DFT results

r2SCAN gives the 99Ru Mössbauer effect in Ti4Ru5Zn [P4/mmm, #123] a mean isomer shift δ with respect to metallic ruthenium of -0.08 mm/s.
r2SCAN gives NaCu(CO3)2 [R-3, #148] a saturation magnetisation μ_0M_s of 0.23 T.
r2SCAN gives Mg2CrV3S8 [R-3m, #166] an average net Bader charge per Mg atom of 1.67 e, an average net Bader charge per Cr atom of 1.44 e, an average net Bader charge per V atom of 1.58 e and an average net Bader charge per S atom of -1.19 e.
r2SCAN predicts that Mn2PtGa [P4/mmm, #123] has a K0 of 136 GPa.
r2SCAN predicts that HfZr2Sn2 [P4/mbm, #127] has a bare conduction-electron plasma energy Ep of 3.07 eV, a minimum principal-axis bare plasma energy ħω_p,min of 2.73 eV, a lowest plasmon energy ħω_pl of 16.02 eV, an absorptance averaged over the solar spectrum in the opaque limit of 49 %, a fraction of daylight transmitted by a 10-nm-thick film of 29 % and a width of the energy range where the principal components of Re ε differ in sign of 0.00 eV.
r2SCAN predicts that Ta4NbMo3 [Pmmm, #47] has a K0 of 224 GPa.
HSE06 predicts that C14H13N5O2S [P-1, #2] has a calculated bandgap of 2.3 eV.
r2SCAN+rVV10 predicts that Na2SiSe4 [C2/m] has an energy spacing of the two uppermost valence bands of 0.23 eV.
r2SCAN gives ZrTaNb4 [C2/m, #12] a reflectance (λ = 450 nm) of 52 %, a reflectance (λ = 550 nm) of 52 %, a reflectance (λ = 633 nm) of 57 % and a reflectance (λ = 650 nm) of 59 %.
HSE06 predicts that KMnW2O8 [C2/m, #12] has a calculated bandgap of 3.5 eV.
r2SCAN predicts that CaRhIn [P-62m, #189] has a bare conduction-electron plasma energy Ep of 4.04 eV, a minimum principal-axis bare plasma energy ħω_p,min of 3.52 eV, a lowest plasmon energy ħω_pl of 9.96 eV, a −ε1/ε2 at 633 nm of 0.34, an absorptance averaged over the solar spectrum in the opaque limit of 36 % and a fraction of daylight transmitted by a 10-nm-thick film of 25 %.
r2SCAN gives MgPtSn [Pnma, #62] a plasma energy ħω_p of 4.46 eV, an rms electron group velocity at EF of 7.69 ×10⁵ m/s, a figure of merit ρ0λ of 20.3 ×10⁻¹⁶ Ω m², a minimum plasma frequency of 3.71 eV, an ωp,max of 5.17 eV and a resistivity × MFP along the best axis of 15.1 ×10⁻¹⁶ Ω m².
r2SCAN+rVV10 shifted to the HSE06 gap predicts that Cs2HfCl8 [C2/m, #12] has a c-axis refractive index at 589 nm of 1.70, a nb(589 nm) of 1.70 and a n(589 nm) for E ⊥ bc of 1.92.
r2SCAN predicts that Sr2AuAl4Si3 [P-4m2] has a density of states at the Fermi level with spin-orbit coupling of 0.25 per eV per atom.
r2SCAN shifted to the HSE06 gap predicts that Dy4B4O11F2 [C2/c, #15] has a n∞ of 1.82, an optical dielectric constant of 3.30, a RI at 589 nm of 1.84, a birefringence Δn at long wavelengths of 0.034, a birefringence Δn at 589 nm of 0.035 and an Abbe value of 69.
r2SCAN gives CoSi64 [R-3m] an electron eff. mass (ab plane) of 0.62 m₀ and a me* along c of 0.41 m₀.